Ag5F4Cl (I4/m) / MS0 (remark: doubtful: it includes the strain energy of another functional's geometry) / formation energy -0.8 eV per atom
Zn4O3S (I-42m), +1.6% uniaxial strain along [110], other dimensions held / r2SCAN / hole mass (harmonic mean over directions) 0.481 m_e / energy relative to the unstrained cell 2.128 meV/atom / uniaxial stress, positive in tension 3.141 GPa
MoIrNi (P2_1/m, monoclinic), biaxially strained by -1.5% in the (001) plane, cell otherwise fixed / r2SCAN / density of states within about 0.2 eV of the Fermi level 0.702 states/eV per atom / mean in-plane stress, positive in tension -10.47 GPa
InSnO3 (P-31m), -2.4% biaxial strain in the (0001) plane, other dimensions held / HSE06 / computed smallest direct gap 2.925 eV / median energy of the optical transitions 8.322 eV
Bi2SiN2O2 (P-3m1, trigonal) / HSE06 / computed smallest direct gap 2.123 eV / hole mass (harmonic mean over directions) 1.136 m_e / median energy of the optical transitions 5.744 eV
Al6N2P3Sb (Pm, monoclinic) / r2SCAN (remark: doubtful: the result may have an error that comes from the set-up or the analysis) / mean distance from the Al site to its first shell of neighbours 2.188 Å
HfZr4C4N (I4/mmm) / SevenNet-l3i5 (machine-learned potential) / elastic constant C44 131.6 GPa / Poisson's ratio (Hill average) 0.241 / longitudinal speed of sound in a polycrystal 7.385 km/s / transverse speed of sound in a polycrystal 4.312 km/s / elastic Debye temperature 607.1 K
Ag8CuSn3 (P3m1, trigonal), under an applied pressure of 1 GPa / OFR2 (remark: doubtful) / density of states within about 0.4 eV of the Fermi level 0.357 states/eV per atom
germanium(II) sulfide (GeS) (P2_1/m, monoclinic) / rev-vdW-DF2 (remark: doubtful: two programs disagree under rev-vdW-DF2) / bulk modulus 15 GPa; vs experiment: GeS (alpha-SnS type, Pnma): bulk modulus 40.7 GPa
W3Mo2Ru3 (Pm, monoclinic), under an applied pressure of 15 GPa / r2SCAN / volume 14 Å³ per atom
Hf4Co2Cu (R-3m) / SCAN / density of states within about 0.2 eV of the Fermi level 0.919 states/eV per atom
Mo5Ge3 (I4/mcm), +0.75% shear strain between [100] and [001] / HSE06 / computed band gap 0.0 eV; vs experiment: unstrained Mo5Ge3 (I4/mcm): band gap 0 eV (metallic, no gap)
Cu2HgTiSeTe3 (Cm) / r2SCAN / mean distance from the Ti site to its 4 nearest neighbours 2.584 Å
CsFeF6 (R-3m, rhombohedral) / PBEsol (remark: doubtful: two programs disagree under PBEsol) / Poisson's ratio (Hill average) 0.328
Sr2LiAuIn4 (Amm2, orthorhombic) / MACE-MPA-0 (machine-learned potential) (remark: without LO-TO splitting) / highest zone-center phonon 295 cm⁻¹
Ag2Hg2TiS4 (I-42m) / PET-OMat-S (machine-learned potential) / volume 23 Å³ per atom